First-principles data

compound & space group & experiment & method & remark & ΔH$_{f}$ [eV/atom] \\
\hline
CaLaPdGa & F-43m & - & r2SCAN meta-GGA & - & -0.62 \\
Hg$_{4}$SSe$_{2}$Te & Cmmm & - & r2SCAN meta-GGA & - & -0.07 \\
ordered Mg$_{0.5}$Zn$_{0.5}$Pt$_{3}$ & Fm-3m & - & PET-OMAD-S (machine-learned potential) & - & -0.44 \\
CuNi2Al3 & P4/mmm & - & r2SCAN meta-GGA & - & -0.56 \\
Lu$_{2}$InGe (lutetium indium germanide) & Amm2 & - & AM05 & - & -0.59 \\
TiZrSSe$_{3}$ & P3m1 & - & BEEF-vdW & - & -1.28 \\
Ca-In-La-Ga compound CaInLaGa & F-43m & - & vdW-DF-C09 & - & -0.53 \\
V6AlGe & Amm2 & - & TM & doubtful: the cell isn't fully relaxed & -0.28 \\
LiAgTe (lithium silver telluride) & F-43m & - & AM05 & - & -0.52 \\
Ta2N & P63/mmc & Ta2N (phase not stated): formation enthalpy -65 kcal/mol (298 K) & TM & - & -0.75 \\
Hf-Mn-Ru compound Hf$_{2}$MnRu & Fm-3m & - & revTPSS & - & -0.46 \\
Cu3In & I4/mmm & - & MACE-MPA-0 (machine-learned potential) & - & 0.02 \\
Ti6SnTe2 & P-62m & - & mBEEF & - & -0.41 \\
Ca4BiTe2Br & I4/mmm & - & DFT (PBEsol) & - & -1.52 \\
Y$_{2}$AlGaN$_{4}$ (yttrium aluminum gallium nitride) & C2/m & - & DFT (PBEsol) & - & -1.13 \\
Mg-Sc-Pb compound Mg$_{2}$ScPb & P4/mmm & - & r2SCAN meta-GGA & - & -0.32 \\